We ran DFT-PBEsol on Ni segregated at the Σ7 (21-30)[0001] symmetric tilt grain boundary in hcp Ru (one solute atom per 0.61 nm²) (remark: the same calculation in r2SCAN missed its lab check) and found that its segregation energy at the preferred site with respect to the substitutional position in bulk Ru (negative = exothermic) is -0.59 eV.